Computed values

| Compound | Case | Method | Remark | Result |
|---|---|---|---|---|
| a-SiO2 with 4.1 surface OH sites per nm² | band of the O-H stretch of weakly hydrogen-bonded OH bonded to Si (3 modes per cell) at the reacting site after the step O-H* + HfCl4 → O-HfCl3* + HCl, simulation cell of 1.5 nm² | PBEsol | such values missed their lab check in r2SCAN+rVV10; one small patch, and a learned potential made the glass; the product may have lower forms | intensity-weighted mean harmonic frequency 3560 cm-1 |
| Si-I | Co_i–C_Si complex, charge 0, C2v symmetry, local vibrational mode: the 2nd highest of 3 found about its light atoms | r²SCAN | further local modes may be missing | mode frequency (harmonic) 629 cm-1; ω_harm (64-site cell, 1 k-point) 606 cm-1; vibrational frequency in the harmonic approximation with the defect's C labelled as ¹³C rather than ¹²C 610 cm-1; wavenumber ν̃ in the harmonic approximation (Si-30 replacing one Si-28 atom 1.98 Å away from the defect's C) 627 cm-1 |